First-principles data

DFT (r2SCAN) predicts that Al₂Ga₂Se₃STe₂ (Cm) (1/1 superlattice) has an average volume per atom of 28.2 Å³ per atom.